Compound & Space group & Method & Electrons' distance to the next band at their edge [eV] & Holes' least distance to the next band, among the states near their edge [eV] & Hole mass in the lightest direction [mₑ] & Hole mass in the heaviest direction [mₑ] & Distance from the holes' edge to the other spin's [eV] & Holes' distance to the next band at their edge [eV] \\
\hline
BeO & Pm-3n & r2SCAN+rVV10 & 2.41 & 0.00 & 1.08 & 1.08 & 0.00 & 0.00 \\